{"formula": "CLi", "sg": "Immm", "case": "(001) in-plane biaxial strain of +1.6%", "xc": "PBE0", "calculated minimum direct energy gap [eV]": 5.454}
{"formula": "Na4Br3Cl", "sg": "Pm-3m", "xc": "GGA-PBEsol", "CBM effective mass [mₑ]": 0.33}
{"formula": "antifluorite GeMg2", "xc": "GGA-PBE", "remark": "without LO-TO splitting", "highest-frequency Γ mode without LO–TO splitting [1/cm]": 248}
{"formula": "BaMg2Sb2", "sg": "C2/m", "xc": "GGA-PBEsol", "unit-cell parameter a [angstrom]": 8.241, "unit-cell edge length b [angstrom]": 4.765, "c [angstrom]": 8.058, "ρ_calc [g/cm³]": 4.507, "nearest-neighbor distance averaged over all atoms [angstrom]": 3.007, "average distance d_avg from Ba to the 6 nearest atoms [angstrom]": 3.479, "experimental value": "BaMg2Sb2 (Al2CaSi2 type, P-3m1): density 4.47 g/cm³ (X-ray density)"}